PBEsol ΔSCF on r²SCAN+rVV10 geometries predicts that a C atom (in C8H24N4Ta; bonded to 3 H and N; C-N 1.46 Å) of reacted Ta(NMe2)5 (split into C8H24N4Ta (on W) and C2H6N (on W)) on bare W(110) (coverage 0.88 per nm²) (remark: its lab check passed, but had no case like this; other products may be lower) has a binding energy of the C 1s photoemission line (zero at the Fermi level, calibrated using one measured line) of 285.49 eV.

transition-state theory on rev-vdW-DF2//r²SCAN+rVV10 predicts that N,N-dimethylaniline adsorbed on clean molybdenum (110) surface (simulation cell cross-section 1.12 nm²) (remark: this method missed its lab check on desorption) has an Arrhenius parameter Ea of molecular desorption at 250 °C of 3.25 eV, a log10 of the rate coefficient for molecular desorption in s⁻¹ at 150 °C of -18.6, a log10 of the rate coefficient for molecular desorption in s⁻¹ at 250 °C of -11.1, a log10 of the rate coefficient for molecular desorption in s⁻¹ at 350 °C of -6.1 and a log10 of the rate coefficient for molecular desorption in s⁻¹ at 450 °C of -2.5.

rev-vdW-DF2 gives SOCl2 on unpassivated, bare Co(0001) (coverage 1.19 per nm², reacted: split into S (on Co), O (on Co) and 2 × Cl (on Co), 1 S-O and 2 S-Cl bonds opened) a shortest adsorbate–surface S–Co distance of 2.17 angstrom.

r²SCAN gives interstitial oxygen near the interface between amorphous Al2O3 and the underlying amorphous InGa3Zn2O8 (0.9 Å into the amorphous InGa3Zn2O8 from interface 2, bonded to 1 Al + 1 In + 1 O at charge +2, bonded to 1 Ga + 1 In + 1 Zn at charge -2, Fermi level at the VBM of amorphous InGa3Zn2O8, against O2 molecules) (remark: one site in one model; not checked against measurements) a defect formation energy in charge state +1 of 0.99 eV and a defect formation energy in charge state 0 of 0.88 eV.

ωB97M-V//ωB97X-D3(BJ) gives the gas-phase dissociation SiMe(OEt)3 → SiMe(OEt)2 + OEt (remark: not checked against measurements; a structure keeps a stray imaginary mode) a bond dissociation energy (BDE) at 0 K of 5.27 eV.

transition-state theory on r²SCAN+rVV10 with RPBE's prefactor gives an Ir adatom on Ni(111) (remark: this method missed its lab check on barriers; only a scale, as the barrier is under 3 kT) a jump rate per path along the easiest diffusion direction at 25 °C of 1.8e+11 s⁻¹, a jump rate per path along the easiest diffusion direction at 100 °C of 2.9e+11 s⁻¹, a jump rate per path along the easiest diffusion direction at 250 °C of 5e+11 s⁻¹ and a jump rate per path along the easiest diffusion direction at 400 °C of 6.7e+11 s⁻¹.

ωB97M-V//ωB97X-D3(BJ) predicts that the dissociative attachment process e + GaO2 → O + GaO⁻ in the gas phase (remark: not checked against measurements) has a 0 K thermochemical threshold energy of 0.43 eV.

RPBE//rev-vdW-DF2 predicts that cyclo[CCHCH(O)CH2CH2CH]* + O* → cyclo[CCCH2CH2CH(O)CH]* + OH* on Ru(0001) (remark: not checked against measurements) has a reaction energy for separately adsorbed reactants and products of 0.60 eV.

r²SCAN on HSE06 geometries predicts that a germanium–silicon divacancy in zinc-blende SiGe (space group F-43m) (an ordered alloy, charge +1, spin 1/2, about Cs symmetry, nucleus: Si with 3 Ge at 2.39 to 2.40 Å, with the most spin) has a spin density integrated over the atom's Voronoi cell of 0.424 electrons.

r²SCAN+rVV10 on rescaled rev-vdW-DF2 geometries gives an adatom of nitrogen on the (100)-oriented rhodium surface (N at 1.7 at./nm², strongest binding site) (remark: the same calculation in rev-vdW-DF2 missed its lab check on pure metals) an energy change on dissociating gaseous NH3 into one N adatom and 3/2 H2(g) (negative if energy is released) of 0.31 eV.

r²SCAN ΔSCF gives a Ga atom (neighbours O at 1.82, 1.82 and 1.91 Å; H at 1.54 Å; nearest metal In at 3.01 Å; 1.54 Å from the defect) at interstitial H (charge -1; as H on metal; nearest metals Ga at 1.5 Å, Ga at 2.5 Å, In at 2.6 Å, In at 3.0 Å and In at 3.1 Å) in amorphous In-Ga-Zn oxide (In:Ga:Zn = 2:2:1) (remark: not checked against measurements; a learned potential made the glass; usually not the lowest form at this charge; includes a lasting rearrangement of the glass; without the cell's charged background, about 0.2 eV higher per unit of positive charge) a Ga 2p core-level shift (CLS) from the mean Ga binding energy in the pristine film of -0.08 eV.

rev-vdW-DF2 predicts that adsorbed CH3F on the Mo–Si-terminated t-MoSi2(110) surface (t = tetragonal) (remark: this method missed its lab check on binding energies) has an adsorption Gibbs free energy ΔG_ads(T, p) at T = 200 °C and p = 10 Pa, harmonic approximation of 0.65 eV, an adsorption Gibbs free energy ΔG_ads(T, p) at T = 300 °C and p = 10 Pa, harmonic approximation of 0.86 eV and an adsorption Gibbs free energy ΔG_ads(T, p) at T = 400 °C and p = 10 Pa, harmonic approximation of 1.07 eV.